Simulation summary

## Zr3Ni16Ru4P6 (space group R3m)
DFT (r2SCAN) results
density: 8.41 g/cm³
cohesive energy: 5.33 eV/atom
states at Fermi level: 0.423 per eV per atom

## MgPt (space group P4/mmm)
DFT (r2SCAN) results
density: 11.78 g/cm³
cohesive energy: 4.58 eV/atom
states at Fermi level: 0.282 per eV per atom